(111)-oriented polar orthorhombic Hf0.5Zr0.5O2 (space group Pca2_1) between short-circuited (0001)-oriented ruthenium electrodes, film 6 cation planes thick, ordered alloying, hcp Ru at the film's in-plane lattice constant, sharp monodomain, cubic fluorite reference for P, Pt monolayer substituting the top electrode's film-side first plane, polarization pointing from the top interface toward the bottom; TASK on r2SCAN+rVV10 geometries (remark: the same calculation in HSE06 missed its lab check); electron SBH at the interface on the tail side of the polarization vector: 2.78 eV; electron barrier height for polarization directed toward the interface: 2.43 eV; hole injection barrier at the electrode from which the polarization points away: 2.54 eV; p-type Schottky barrier with polarisation pointing towards the interface: 2.88 eV
H-terminated Ge(001)-(2×1), reaction GeH3SiH3(g) + H* → SiH3* + GeH4(g) (exchange with a surface group; the molecule's Si atom gives one of its own H atoms to the leaving group, and takes the surface's) at a surface Ge atom, surface supercell of 2.56 nm²; rev-vdW-DF2//r2SCAN+rVV10 (remark: not checked against measurements); adsorption energy before reaction (negative if bound): -0.34 eV; reaction energy after desorption of the gaseous product, relative to the separated reactants: -0.30 eV; reaction energy to the adsorbed product state, referenced to the separated reactants, before desorption: -0.45 eV; energy required to desorb the gaseous product: 0.15 eV